Relaxed structures from a DFT study of self-trapped holes (a peroxide at charge +2) in amorphous Ga-Zn oxide (Ga:Zn = 1:1)

They can include metastable forms and reference structures, such as a clean host or a free molecule. Learned potentials proposed many of the starting structures, and made any amorphous part.

A periodic cell (Ga36O90Zn36, charge +2), relaxed in r2SCAN:
162
Lattice="12.6413 0 0 0 12.6413 0 0 0 12.6413" pbc="T T T"
Zn 2.697 6.304 0.097
O 7.972 12.157 0.16
Ga 10.329 2.898 0.254
O 5.63 9.864 0.348
Zn 8.796 7.803 0.49
O 3.949 2.625 0.592
O 11.45 4.342 0.671
O 8.925 5.589 0.936
Ga 4.214 10.971 0.884
Zn 7.509 1.134 1.138
Ga 11.562 9.409 1.052
O 6.342 4.473 1.182
O 10.799 7.636 1.195
Zn 12.262 0.341 1.283
O 11.066 11.27 1.269
Zn 2.664 1.253 1.385
O 2.356 7.635 1.367
O 1.367 12.386 1.441
O 9.021 2.729 1.572
Zn 6.28 8.35 1.648
Zn 7.324 10.927 1.551
Ga 5.248 3.119 1.79
Ga 10.812 5.847 1.836
O 8.107 9.098 1.799
Ga 8.008 4.389 2.068
O 5.528 11.755 2.079
O 0.333 9.433 2.345
O 1.422 2.582 2.489
O 3.293 10.387 2.511
Ga 1.525 10.908 2.498
O 6.575 2.035 2.572
O 12.57 5.807 2.634
Zn 3.503 8.393 2.821
O 8.46 12.142 2.788
Ga 10.245 11.757 2.909
O 11.308 0.672 3.048
Zn 0.849 7.519 3.003
O 3.568 0.996 3.149
Zn 10.102 2.206 3.119
Ga 0.595 4.142 3.054
O 9.83 4.91 3.176
O 5.343 7.97 3.213
O 4.428 3.588 3.439
Zn 8.998 9 3.539
Ga 4.672 12.272 3.596
O 7.206 4.818 3.699
Ga 2.8 2.599 3.841
O 10.474 10.257 3.867
O 11.793 3.22 3.987
O 2.454 7.465 4.234
O 0.959 11.39 4.243
Ga 7.051 1.787 4.31
O 1.989 4.343 4.312
O 9.713 7.424 4.339
Zn 7.662 11.484 4.447
Zn 12.573 1.418 4.488
Zn 12.243 9.983 4.456
O 8.886 1.773 4.565
Ga 5.665 4.348 4.622
Zn 8.437 5.984 4.585
O 7.422 9.639 4.564
O 6.184 0.16 4.779
Ga 10.689 4.476 4.757
Ga 6.183 8.348 4.814
Ga 2.916 5.813 4.907
O 12.617 8.201 5.044
O 1.886 1.543 5.238
O 3.831 11.676 5.258
Ga 2.053 12.276 5.414
O 4.667 5.612 5.482
O 6.41 2.937 5.614
O 11.57 5.742 5.746
O 7.203 7.012 5.694
Ga 10.943 7.615 5.663
Ga 9.682 0.83 5.948
O 8.958 11.78 5.861
O 11.491 0.906 6.027
O 9.282 4.335 6.016
Zn 1.567 8.103 6.217
O 5.115 8.514 6.296
Zn 5.264 0.007 6.459
Zn 4.08 10.039 6.531
O 2.104 6.092 6.588
O 10.848 9.395 6.714
Zn 7.819 3.075 6.998
Zn 5.36 6.715 7.048
Ga 9.345 10.463 7.036
Zn 0.273 5.747 7.121
O 2.306 9.657 7.078
O 1.412 12.355 7.147
Zn 2.567 1.889 7.219
O 9.877 6.982 7.234
Ga 8.125 7.513 7.239
O 3.611 3.526 7.409
Ga 10.193 5.17 7.439
O 8.885 1.522 7.451
Zn 12.414 0.939 7.678
O 8.033 9.28 7.743
O 4.317 0.966 7.815
O 5.269 11.073 7.846
Ga 3.009 5.121 7.93
O 0.288 7.527 8.039
O 11.78 4.389 8.1
O 6.987 6.513 8.292
Ga 11.769 8.936 8.276
Ga 1.672 10.904 8.264
O 1.098 2.082 8.448
O 4.222 6.283 8.596
O 9.633 11.381 8.625
Zn 4.865 2.759 8.7
O 6.738 3.307 8.72
Zn 6.304 9.642 8.697
Ga 9.407 0.535 8.931
O 9.19 4.551 8.863
O 0.111 10.346 8.999
Ga 0.533 3.634 9.114
Ga 4.449 12.229 9.082
O 11.081 1.362 9.25
Ga 7.385 4.988 9.156
O 1.662 5.056 9.205
Zn 10.444 3.247 9.631
O 2.811 11.557 9.627
O 10.682 8.633 9.694
Zn 0.974 6.871 9.777
Zn 9.165 9.844 9.862
O 5.244 8.512 10.049
Ga 4.065 7.104 10.229
O 8.391 0.898 10.362
O 5.447 0.041 10.503
O 4.076 2.573 10.479
O 7.337 10.13 10.461
Zn 7.51 2.6 10.803
O 12.348 3.295 10.758
Zn 12.261 10.628 10.847
Zn 12.221 1.24 10.871
O 2.39 7.579 10.867
O 7.254 4.869 10.992
Zn 7.212 12.099 11.004
O 12.25 6.323 11.099
Ga 11.095 7.791 11.318
O 0.57 12.303 11.268
O 9.485 3.52 11.385
O 9.421 6.979 11.382
O 10.302 10.683 11.37
Ga 6.26 8.984 11.5
Ga 2.338 11.837 11.466
Zn 3.346 3.865 11.65
O 4.274 5.788 11.611
Ga 4.81 1.41 11.745
Ga 8.918 5.288 11.716
Ga 0.038 4.741 11.955
O 12.543 9.057 12.056
O 10.068 9.484 12.237
O 6.48 1.959 12.301
O 1.777 4.66 12.431
Zn 6.039 5.67 12.363
Zn 1.81 8.73 12.425
O 2.808 10.334 12.385
O 3.639 0.088 12.524
O 6.77 7.506 12.543
O 11.068 1.222 12.597
Zn 9.848 12.192 12.561

A periodic cell (Ga36O90Zn36, charge +2), relaxed in HSE06:
162
Lattice="12.6413 0 0 0 12.6413 0 0 0 12.6413" pbc="T T T"
Zn 2.72 6.315 0.065
Ga 10.327 2.921 0.198
O 7.975 12.192 0.18
O 5.642 9.873 0.356
Zn 8.801 7.799 0.489
O 3.983 2.619 0.628
O 11.465 4.336 0.656
O 8.937 5.596 0.905
Ga 4.22 10.96 0.9
Ga 11.577 9.423 1.045
Zn 7.515 1.202 1.101
O 10.838 7.626 1.135
O 6.357 4.468 1.18
Zn 12.259 0.352 1.3
O 2.377 7.637 1.344
O 11.077 11.277 1.29
Zn 2.677 1.237 1.4
O 1.363 12.38 1.445
O 9.034 2.758 1.536
Zn 7.349 10.947 1.571
Zn 6.313 8.373 1.659
Ga 5.269 3.133 1.825
Ga 10.842 5.844 1.787
O 8.137 9.099 1.808
Ga 8.028 4.418 2.055
O 5.525 11.729 2.112
O 0.337 9.423 2.34
O 1.464 2.595 2.457
O 3.28 10.355 2.482
Ga 1.532 10.901 2.492
O 6.589 2.033 2.589
O 12.588 5.798 2.614
Zn 3.528 8.387 2.82
O 8.482 12.116 2.812
Zn 0.909 7.494 2.903
Ga 10.262 11.754 2.931
Ga 0.628 4.138 3.016
O 11.306 0.682 3.055
Zn 10.098 2.221 3.106
O 9.87 4.939 3.127
O 3.585 1.004 3.162
O 5.365 7.96 3.207
O 4.461 3.579 3.473
Zn 9.015 8.993 3.569
Ga 4.714 12.316 3.617
O 7.215 4.832 3.679
Ga 2.812 2.605 3.832
O 10.495 10.256 3.882
O 11.825 3.243 3.954
O 2.449 7.453 4.189
O 0.984 11.367 4.236
Ga 7.073 1.823 4.334
O 2.01 4.342 4.282
O 9.723 7.413 4.387
Zn 12.27 9.947 4.426
Zn 12.552 1.442 4.512
Zn 7.67 11.49 4.468
O 8.899 1.747 4.552
Ga 5.693 4.371 4.637
Zn 8.46 5.944 4.634
O 7.42 9.641 4.559
Ga 10.768 4.549 4.691
O 6.2 0.196 4.805
Ga 6.195 8.343 4.807
Ga 2.905 5.823 4.889
O 12.608 8.21 5.115
O 1.88 1.536 5.213
O 3.845 11.689 5.253
Ga 2.061 12.272 5.396
O 4.65 5.604 5.486
O 6.476 2.988 5.646
O 7.198 7.007 5.692
Ga 10.941 7.623 5.715
O 11.592 5.736 5.826
Ga 9.668 0.821 5.95
O 9.322 4.364 5.872
O 8.957 11.767 5.89
O 11.471 0.909 6.033
Zn 1.555 8.104 6.25
O 5.103 8.515 6.263
Zn 5.263 0.003 6.477
Zn 4.086 10.044 6.533
O 2.084 6.11 6.555
O 10.805 9.365 6.765
Zn 5.324 6.733 7.034
Zn 7.826 3.077 7.111
O 2.323 9.654 7.101
Ga 9.316 10.442 7.06
O 1.414 12.344 7.126
Zn 2.541 1.891 7.182
Zn 0.257 5.771 7.243
Ga 8.095 7.494 7.247
O 9.838 6.947 7.267
O 3.573 3.53 7.422
Ga 10.151 5.134 7.354
O 8.866 1.484 7.459
Zn 12.4 0.895 7.681
O 8.005 9.259 7.748
O 4.284 0.956 7.816
Ga 2.981 5.139 7.885
O 5.267 11.078 7.86
O 0.287 7.562 8.085
O 11.639 4.359 8.215
O 6.937 6.496 8.28
Ga 11.763 8.962 8.306
Ga 1.677 10.911 8.26
O 1.061 2.101 8.381
O 8.987 4.353 8.592
O 4.183 6.282 8.591
O 9.617 11.355 8.643
Zn 4.752 2.735 8.746
Zn 6.309 9.656 8.725
O 6.621 3.265 8.842
Ga 9.411 0.506 8.935
O 0.103 10.386 8.985
Ga 0.489 3.609 9.108
O 1.538 5.094 9.054
Ga 4.438 12.231 9.087
Ga 7.299 4.975 9.152
O 11.075 1.34 9.252
Zn 10.394 3.244 9.529
O 2.805 11.562 9.629
O 10.713 8.655 9.744
Zn 0.97 6.891 9.814
Zn 9.176 9.839 9.902
O 5.252 8.5 10.065
Ga 4.081 7.092 10.226
O 8.384 0.883 10.348
O 5.439 0.044 10.502
O 3.987 2.527 10.522
O 7.338 10.126 10.483
Zn 7.384 2.536 10.663
O 12.44 3.262 10.787
Zn 12.262 10.636 10.844
Zn 12.22 1.246 10.885
O 2.414 7.56 10.882
O 7.279 4.922 10.976
Zn 7.204 12.099 11.026
O 12.266 6.321 11.131
O 9.566 3.591 11.303
O 0.58 12.306 11.268
O 9.434 6.997 11.367
Ga 11.114 7.789 11.363
O 10.306 10.685 11.411
Ga 6.257 8.983 11.515
Ga 2.342 11.843 11.472
O 4.3 5.774 11.598
Zn 3.359 3.844 11.725
Ga 8.933 5.309 11.695
Ga 4.793 1.397 11.764
Ga 0.059 4.724 11.952
O 12.562 9.073 12.057
O 6.471 1.966 12.254
O 10.097 9.515 12.255
O 1.789 4.675 12.448
Zn 6.062 5.675 12.364
Zn 1.83 8.749 12.422
O 2.836 10.34 12.365
O 3.642 0.082 12.543
O 11.061 1.236 12.6
O 6.776 7.516 12.552
Zn 9.852 12.202 12.591

A periodic cell (Ga36O90Zn36, charge +1, net moment 1 μB), relaxed in HSE06:
162
Lattice="12.6413 0 0 0 12.6413 0 0 0 12.6413" pbc="T T T"
Zn 2.709 6.319 0.019
O 11.236 1.373 0.084
O 7.937 12.076 0.165
Ga 10.419 2.945 0.327
O 5.641 9.835 0.369
Zn 8.85 7.757 0.492
O 3.925 2.607 0.572
O 11.441 4.47 0.652
Ga 4.202 10.936 0.899
O 8.892 5.62 0.959
O 6.359 4.438 1.141
Zn 7.605 1.048 1.207
Ga 11.577 9.339 1.162
Zn 12.256 0.312 1.283
O 2.342 7.618 1.321
O 11.081 11.175 1.343
Zn 2.644 1.223 1.397
O 10.814 7.62 1.355
O 1.355 12.356 1.53
O 9.064 2.764 1.615
Zn 6.311 8.29 1.611
Zn 7.242 10.886 1.579
Ga 5.285 3.055 1.723
O 8.14 9.075 1.764
Ga 10.859 5.843 1.9
Ga 8.01 4.386 2.062
O 5.496 11.712 2.116
O 0.366 9.391 2.409
O 1.452 2.598 2.5
O 3.289 10.325 2.507
O 6.597 2.003 2.562
Ga 1.54 10.878 2.555
O 12.612 5.774 2.688
Zn 3.519 8.339 2.789
O 8.466 12.118 2.766
Zn 0.905 7.478 2.953
Ga 10.25 11.745 2.957
O 11.313 0.632 3.103
O 3.594 0.995 3.149
Zn 10.131 2.185 3.142
Ga 0.629 4.123 3.116
O 5.354 7.854 3.141
O 9.853 4.938 3.209
O 4.44 3.578 3.36
Zn 8.994 8.987 3.541
Ga 4.677 12.277 3.626
O 7.207 4.837 3.669
Ga 2.83 2.593 3.827
O 10.48 10.223 3.874
O 11.801 3.215 4.02
O 2.457 7.43 4.191
Ga 7.057 1.773 4.291
O 0.987 11.354 4.296
O 2.026 4.317 4.359
O 9.665 7.455 4.432
O 7.307 9.632 4.367
Zn 7.647 11.466 4.44
Zn 12.57 1.403 4.545
Ga 5.65 4.347 4.548
Zn 12.248 9.974 4.49
O 8.884 1.762 4.557
Zn 8.44 5.959 4.618
O 6.195 0.153 4.785
Ga 10.717 4.497 4.779
Ga 6.152 8.296 4.753
Ga 2.923 5.819 4.922
O 1.899 1.527 5.229
O 12.616 8.238 5.153
O 3.844 11.689 5.274
O 6.379 2.935 5.53
O 4.672 5.586 5.457
Ga 2.064 12.27 5.453
O 11.588 5.79 5.703
O 7.175 7.001 5.691
Ga 10.94 7.631 5.709
O 8.999 11.747 5.779
Ga 9.664 0.811 5.944
O 9.29 4.374 6.025
O 11.467 0.904 6.067
O 5.017 8.457 6.162
Zn 1.571 8.13 6.28
Zn 5.275 0.021 6.471
O 2.112 6.135 6.591
Zn 4.135 10.033 6.568
O 10.799 9.41 6.778
Zn 7.784 3.11 6.912
Zn 5.381 6.716 7.027
Ga 9.281 10.462 7.031
Zn 0.272 5.776 7.093
O 2.35 9.679 7.1
Zn 2.549 1.93 7.218
Ga 8.123 7.513 7.223
O 1.411 12.368 7.171
O 9.875 6.974 7.274
O 8.8 1.526 7.381
O 3.58 3.562 7.424
Ga 10.188 5.162 7.486
O 7.923 9.292 7.547
Zn 12.376 0.977 7.73
O 4.321 0.987 7.816
Ga 3.001 5.159 7.945
O 5.309 11.094 7.854
O 11.807 4.41 7.994
O 0.25 7.545 8.062
O 7.01 6.554 8.32
Ga 11.753 8.967 8.309
Ga 1.692 10.918 8.275
O 1.063 2.146 8.401
O 6.658 3.494 8.471
O 4.206 6.35 8.575
O 9.377 11.464 8.55
Zn 4.877 2.799 8.678
Zn 6.432 9.727 8.751
Ga 9.285 0.612 8.915
O 9.227 4.57 8.94
O 0.157 10.328 9.005
Ga 0.485 3.665 9.116
Ga 7.407 4.998 9.14
Ga 4.459 12.25 9.072
O 10.978 1.387 9.244
O 1.645 5.078 9.191
O 2.849 11.546 9.618
Zn 10.445 3.263 9.754
Zn 1.009 6.899 9.762
O 10.691 8.804 9.782
O 5.302 8.562 10.06
Zn 9.376 10.224 10.109
Ga 4.109 7.166 10.212
O 8.18 1.043 10.252
O 5.394 0.017 10.541
O 4.162 2.6 10.491
O 7.413 10.183 10.495
O 12.214 3.505 10.696
Zn 11.695 0.704 10.943
O 2.427 7.624 10.85
Zn 12.286 10.643 10.867
O 7.27 4.813 10.984
O 10.586 11.595 10.97
Zn 7.193 12.184 11.012
Zn 7.552 2.664 11.082
O 12.317 6.459 11.136
Ga 11.091 7.839 11.316
O 0.652 12.285 11.298
O 9.49 6.921 11.397
O 9.447 3.491 11.502
Ga 6.328 9.017 11.502
Ga 2.379 11.826 11.456
Zn 3.33 3.85 11.639
O 4.305 5.823 11.571
Ga 4.794 1.393 11.77
Ga 8.922 5.267 11.755
Ga 0.024 4.822 11.914
O 12.462 9.089 12.124
Zn 6.05 5.67 12.343
O 9.895 9.399 12.335
O 6.445 1.888 12.441
O 1.769 4.685 12.367
Zn 1.778 8.748 12.412
O 2.833 10.313 12.37
O 6.817 7.5 12.498
O 3.646 0.06 12.565
Zn 9.706 11.467 12.631
